Q: What does DFT (r2SCAN) give for ordered Zn₀.₅Cd₀.₅O (space group No. 123) (+1.2% uniaxial strain parallel to [001])?
A: The density of states N(E) averaged over approximately E_F ± 0.2 eV is 0.041 states/eV per atom, the E(ε) − E(0) is 0.716 meV atom⁻¹ and the uniaxial stress σ (positive in tension) is 1.637 GPa.

Q: What does DFT (r2SCAN) give for InTlK₂I₄ (space group No. 10)?
A: The heat of formation is -1.3 eV/atom.

Task: estimate the DFT-PBEsol result for In₂Rh₄NbTa₃ (space group No. 38) (under biaxial strain of +1.6% in the (010) plane, other dimensions fixed).
Answer: density of states N(E) averaged over approximately E_F ± 0.2 eV 0.813 states/eV per atom, E(ε) − E(0) 10.11 meV atom⁻¹ and ⟨σ_∥⟩ (tension positive) 5.884 GPa

Task: estimate the DFT-PBEsol result for Ga5P2AsSb2 (space group R3m) (remark: without LO-TO splitting).
Answer: highest phonon wavenumber at q = 0 (without LO–TO splitting) 351 cm⁻¹

Task: estimate the PET-OMat-S (machine-learned potential) result for CaLiN (space group No. 131) (remark: without LO-TO splitting).
Answer: highest phonon wavenumber at q = 0 (without LO–TO splitting) 735 cm⁻¹

Q: What does DFT (r2SCAN) give for NaK₂RbCl₄ (space group No. 10)?
A: The theoretical bandgap is 5.6 eV.

Q: What does DFT (r2SCAN) give for Sc3GaAl2N6 (space group P-3m1)?
A: The lattice constant a is 3.062 Å, the cell length c is 14.79 Å, the theoretical density is 4.740 g/cc and the mean distance to the closest neighbouring atom is 2.131 Å.

Task: estimate the DFT-PBEsol result for Cu₃CrTe₄ (space group No. 215).
Answer: total magnetic moment per atom 0.1 μB per atom